{"formula": "magnesium oxide MgO", "case": "F_O–F_O center, charge +1, spin 1/2, about D2h symmetry, nucleus: O with 6 Mg at 2.02 to 2.14 Å, 2.02 Å from the atom with the most spin, mean of 4 alike", "xc": "PBEsol on HSE06 geometries", "remark": "this charge is never the stable one; the sign means little, as η is near 1", "nuclear quadrupole coupling constant of ¹⁷O [MHz]": -0.27}
{"formula": "baddeleyite (ZrO2)", "case": "Ga_Zr, charge +2, spin 3/2, about C1 symmetry, nucleus: O with 2 Zr at 2.05 to 2.11 Å and 1 O at 2.30 Å, 3.07 Å from the atom with the most spin", "xc": "r2SCAN on HSE06 geometries", "remark": "a lower, rearranged state exists", "nuclear quadrupole coupling constant of ¹⁷O [MHz]": -10.2, "integrated spin magnetization in the atom's Voronoi volume [electrons]": 0.593}
{"formula": "ordered Hf0.5Zr0.5O2", "sg": "Pc", "case": "Y_Hf–F_O center, polar orthorhombic phase, Hf and Zr in alternate (001) planes, charge +1, spin 1/2, on the O site with 2 Hf and 1 Zr at a mean 2.11 Å, about C1 symmetry, nucleus: O with 2 Zr at 2.05 to 2.35 Å, 1 Hf at 2.14 Å and 1 O at 2.35 Å, 2.35 Å from the atom with the most spin", "xc": "r2SCAN on HSE06 geometries", "remark": "a lower, rearranged state exists", "nuclear quadrupole coupling constant of ¹⁷O [MHz]": -5.03, "integrated spin magnetization in the atom's Voronoi volume [electrons]": 0.322}
{"formula": "HfO2", "sg": "Pca21", "case": "Mg on Hf's site next to Sc on Hf's site, charge 0, spin 1/2, about C1 symmetry, nucleus: O with 2 Hf at 2.12 to 2.16 Å and 1 Mg at 2.43 Å, with the most spin", "xc": "r2SCAN on HSE06 geometries", "remark": "a lower, rearranged state exists; the electron may be partly the host's own", "nuclear quadrupole coupling constant of ¹⁷O [MHz]": -12.3, "integrated spin magnetization in the atom's Voronoi volume [electrons]": 0.719}
{"formula": "sapphire (Al2O3)", "case": "Hf_Al–C_Al center, charge +1, spin 1/2, about C3 symmetry, nucleus: O with 2 Al at 1.77 to 1.80 Å and 1 Hf at 1.99 Å, 2.65 Å from the atom with the most spin, mean of 3 alike", "xc": "r2SCAN on HSE06 geometries", "remark": "this charge is never the stable one", "nuclear quadrupole coupling constant of ¹⁷O [MHz]": -2.86, "integrated spin magnetization in the atom's Voronoi volume [electrons]": 0.020}
{"formula": "zinc oxide ZnO", "case": "vanadium atom occupying a Zn lattice site, charge +1, spin 1, about C3v symmetry, nucleus: O with 1 V at 1.91 Å and 3 Zn at 2.02 to 2.04 Å, 1.91 Å from the atom with the most spin, mean of 3 alike", "xc": "r2SCAN on HSE06 geometries", "nuclear quadrupole coupling constant of ¹⁷O [MHz]": -0.38, "integrated spin magnetization in the atom's Voronoi volume [electrons]": 0.029}
{"formula": "α-quartz GeO2", "sg": "P3121", "case": "Al on Ge's site next to Si on Ge's site, charge +1, spin 1, about C1 symmetry, nucleus: O with 1 Si at 1.60 Å and 1 Ge at 1.76 Å, 5.33 Å from the atom with the most spin", "xc": "r2SCAN on HSE06 geometries", "nuclear quadrupole coupling constant of ¹⁷O [MHz]": -5.93, "integrated spin magnetization in the atom's Voronoi volume [electrons]": 0.090}
{"formula": "4H-SiC", "case": "Ti_Si–O_C center, 4H polytype, charge -1, spin 1/2, on the hexagonal site of C and the quasi-cubic site of Si, about Cs symmetry, nucleus: O with 2 Si at 1.68 Å and 1 Ti at 2.04 Å, part of the defect, 2.04 Å from the atom with the most spin", "xc": "r2SCAN on HSE06 geometries", "remark": "the sign means little, as η is near 1", "nuclear quadrupole coupling constant of ¹⁷O [MHz]": 6.17}
{"formula": "bixbyite Y2O3", "case": "O_i–O_i center, charge -1, spin 1/2, about C1 symmetry, nucleus: O with 1 O at 1.46 Å and 3 Y at 2.21 to 2.39 Å, part of the defect, 5.63 Å from the atom with the most spin", "xc": "r2SCAN on HSE06 geometries", "remark": "this charge is never the stable one", "nuclear quadrupole coupling constant of ¹⁷O [MHz]": -18.2, "integrated spin magnetization in the atom's Voronoi volume [electrons]": 0.001}
{"formula": "HfSiO4", "sg": "I41/amd", "case": "vanadium atom occupying a Hf lattice site, charge 0, spin 1/2, about D2d symmetry, nucleus: O with 1 Si at 1.62 Å and 2 Hf at 2.12 to 2.26 Å, 4.04 Å from the atom with the most spin, mean of 8 alike", "xc": "r2SCAN on HSE06 geometries", "remark": "the sign means little, as η is near 1", "nuclear quadrupole coupling constant of ¹⁷O [MHz]": -2.65}
{"formula": "rutile TiO2", "case": "Mn_Ti, charge -1, spin 2, about D2h symmetry, nucleus: O with 2 Ti at 1.86 to 1.87 Å and 1 Mn at 2.09 Å, 2.09 Å from the atom with the most spin, mean of 2 alike", "xc": "r2SCAN on HSE06 geometries", "nuclear quadrupole coupling constant of ¹⁷O [MHz]": -1.75, "integrated spin magnetization in the atom's Voronoi volume [electrons]": 0.035}
{"formula": "bixbyite In2O3", "sg": "Ia-3", "case": "Ga on In's site next to Ga on In's site, charge +1, spin 1/2, on the In site with 6 O at a mean 2.18 Å and the In site with 6 O at a mean 2.19 Å, about C1 symmetry, nucleus: O with 4 In at 2.13 to 2.27 Å, 2.65 Å from the atom with the most spin", "xc": "r2SCAN on HSE06 geometries", "nuclear quadrupole coupling constant of ¹⁷O [MHz]": -1.35, "integrated spin magnetization in the atom's Voronoi volume [electrons]": 0.110}
{"formula": "rutile SnO2", "sg": "P42/mnm", "case": "N on O's site next to N on O's site, charge 0, spin 1, about C2h symmetry, nucleus: O with 3 Sn at 2.04 to 2.08 Å, 2.66 Å from the atom with the most spin, mean of 2 alike", "xc": "r2SCAN on HSE06 geometries", "nuclear quadrupole coupling constant of ¹⁷O [MHz]": 5.95, "integrated spin magnetization in the atom's Voronoi volume [electrons]": 0.001}
{"formula": "β-Ga2O3", "sg": "C2/m", "case": "Mg_Ga–Cl_O center, charge +1, spin 1/2, on the O site with 3 Ga at a mean 1.91 Å and the Ga site with 6 O at a mean 2.00 Å, about C1 symmetry, nucleus: O with 2 Ga at 1.82 Å and 1 Mg at 1.95 Å, 2.82 Å from the atom with the most spin", "xc": "r2SCAN on HSE06 geometries", "nuclear quadrupole coupling constant of ¹⁷O [MHz]": 4.78, "integrated spin magnetization in the atom's Voronoi volume [electrons]": 0.063}